DFT results

At the crystal optics for second-harmonic generation (r²SCAN's bands, shifted to HSE06's gap) level, thallium(I) orthovanadate (P6$_{3}$) (wavelength: 1550) shows a birefringence Δn at 1550 nm of 0.058 and a shortest phase-matched second-harmonic wavelength of 925 nm. At the crystal optics for second-harmonic generation (r²SCAN's bands, shifted to HSE06's gap) level, NaLiAl$_{2}$Te$_{4}$ (I$\bar{4}$) (wavelength: 1550) shows a birefringence Δn at 1550 nm of 0.033 and a shortest phase-matched second-harmonic wavelength of 1049 nm.